crystal  space group  system  method  remark  quadrupole coupling eQVzz/h of ⁶⁹Ga [MHz]
wurtzite GaN  P63mc  Mn on Ga's site next to P on N's site, charge 0, spin 2, about C3v symmetry, nucleus: Ga with 4 N at 1.93 to 1.98 Å, 2.86 Å from the atom with the most spin, mean of 3 alike  DD-PBE0 on HSE06 geometries  the sign means little, as η is near 1  8.21